Compound; Symmetry; System; Theory; Remark; Result
Bi4Si3O12 (bismuth orthosilicate); I-43d; F_{i} center; r2SCAN, against HSE06's band edges; -; "defect's acceptor level, above the valence-band top 0.91 eV; defect's deepest level, from the nearer band edge 0.91 eV"
anti-K2NiF4-type Ca4Bi2O; -; Na_{Ca} center; a hydrogen-like model (on r2SCAN+rVV10's band mass); a hydrogen-like estimate; "defect's acceptor level, above the valence-band top 0.01 eV; defect's deepest level, from the nearer band edge 0.01 eV"
CdInPS; R3m; Cd on In's site; a hydrogen-like model (on r2SCAN+rVV10's band mass); a hydrogen-like estimate; "defect's acceptor level, above the valence-band top 0.06 eV; defect's deepest level, from the nearer band edge 0.06 eV"
Al2Mo3O12; Pbcn; V on Mo's site; r2SCAN, against HSE06's band edges; -; "defect's acceptor level, above the valence-band top 2.12 eV; defect's deepest level, from the nearer band edge 2.12 eV"
Cd4Se3S; Pmn21; As on Se's site; r2SCAN+rVV10, against HSE06's band edges; -; "defect's acceptor level, above the valence-band top 0.78 eV; defect's deepest level, from the nearer band edge 0.78 eV; peak of the defect's emission 0.59 eV; defect's classical barrier to capture 0.25 eV"
AlTaO4 (aluminium tantalate); Pbcn; Li_{Al} center; r2SCAN, against HSE06's band edges; -; "defect's acceptor level, above the valence-band top 0.91 eV; defect's deepest level, from the nearer band edge 0.91 eV"
Ga7AlP8; F-43m; Cd_{Al} center; a hydrogen-like model (on r2SCAN's band mass); a hydrogen-like estimate; "defect's acceptor level, above the valence-band top 0.07 eV; defect's deepest level, from the nearer band edge 0.07 eV"
chalcopyrite ZGP; -; Tl_{Zn} center; r2SCAN, against HSE06's band edges; -; defect's acceptor level, above the valence-band top 1.86 eV
Al4SnO7; Pmn21; Li on Sn's site; r2SCAN, against HSE06's band edges; -; "defect's acceptor level, above the valence-band top 0.83 eV; defect's deepest level, from the nearer band edge 0.83 eV"
BiCoC3O3; I41/amd; B on C's site; r2SCAN+rVV10, against HSE06's band edges; -; "defect's acceptor level, above the valence-band top 0.67 eV; defect's deepest level, from the nearer band edge 0.67 eV; peak of the defect's emission 1.26 eV; defect's classical barrier to capture 1.28 eV"
Cu2MoO4; Fddd; As on Mo's site; r2SCAN, against HSE06's band edges; -; "defect's acceptor level, above the valence-band top 0.58 eV; defect's deepest level, from the nearer band edge 0.58 eV; peak of the defect's emission 1.66 eV; defect's classical barrier to capture 2.30 eV"
MgZrO3 (magnesium zirconate); R3c; Y_{Zr} center; r2SCAN, against HSE06's band edges; -; "defect's acceptor level, above the valence-band top 1.26 eV; defect's deepest level, from the nearer band edge 1.26 eV"
LaAg5F8; I-4m2; Pb_{La} center; r2SCAN, against HSE06's band edges; -; "defect's acceptor level, above the valence-band top 1.43 eV; defect's deepest level, from the nearer band edge 1.25 eV"
Ge4Se3S; Pmn21; Ag on Ge's site; a hydrogen-like model (on r2SCAN's band mass); a hydrogen-like estimate; "defect's acceptor level, above the valence-band top 0.00 eV; defect's deepest level, from the nearer band edge 0.00 eV"
CdZn2Se3; Cc; Sb_{Se} center; r2SCAN+rVV10, against HSE06's band edges; -; "defect's acceptor level, above the valence-band top 1.05 eV; defect's deepest level, from the nearer band edge 1.02 eV"
MgZnSn2As4; I-4; Cr_{Sn} center; r2SCAN+rVV10, against HSE06's band edges; -; "defect's acceptor level, above the valence-band top 0.60 eV; defect's deepest level, from the nearer band edge 0.38 eV"